First-principles data

Crystal & Space group & System & Functional & Result \\
\hline
Cd2 S1 Se1 & Cm, #8 & - & r2SCAN & hole mass (harmonic mean over directions) 0.350 m_e \\
Al2 As1 P1 & R3m, #160 & on the lattice of Ga2PAs & HSE06 & calculated smallest direct gap 2.896 eV \\